With hybrid DFT (HSE06), we obtain for a sheet of SnBiSbTe4 [R3m] (2 layers) (remark: doubtful) an electron affinity of 4.27 eV.
With DFT (PBEsol), we obtain for the (100) surface of orthorhombic PtSi [Pnma] (11.1 Å film) a mean distance to the nearest neighbour of 2.392 Å, a distance between the film's outermost nuclei of 10.13 Å and a shortest distance between two atoms of 2.345 Å.